InSeCl7 (space group P1), at 2 GPa by r2SCAN+D3(BJ) -> volume per atom 25 Å³/atom
K3MnO4 (space group I-42m) by HSE06 hybrid DFT -> volume per atom 19 Å³/atom
MoCl4 (space group C2/m) by r2SCAN+rVV10 -> volume per atom 23 Å³/atom
Mg4Pb (space group P-3m1) by MACE-MPA-0 (machine-learned potential) -> volume per atom 25 Å³/atom
Mg2Mo4NiRh5 (space group I4/mmm, tetragonal), +2% biaxial strain in the (001) plane by r2SCAN meta-GGA -> volume per atom 15 Å³/atom
Cu2ZnGeS2Te2 (space group C2, monoclinic), +1.2% biaxial strain in the (001) plane by DFT (PBEsol) -> volume per atom 22 Å³/atom
Cu2InAlO4 (space group P2/m, monoclinic) by DFT (PBEsol) -> volume per atom 12 Å³/atom
Cu2CrGeSe4 (space group I-42m, tetragonal) by PET-OMat-S (machine-learned potential) -> volume per atom 23 Å³/atom
C5H5FIN (space group P21/m) by rVV10 -> volume per atom 13 Å³/atom
HfSn4Se10 (space group P-3m1, trigonal), -0.75% biaxial strain in the (0001) plane by SevenNet-l3i5+D3(BJ) (machine-learned potential) -> volume per atom 26 Å³/atom
WLi6 (space group Fm-3m, cubic) by r2SCAN meta-GGA (remark: doubtful: a missing or small moment may come from starting with too little spin, or none) -> volume per atom 19 Å³/atom
TaMo2 (space group Fd-3m) by r2SCAN meta-GGA -> volume per atom 17 Å³/atom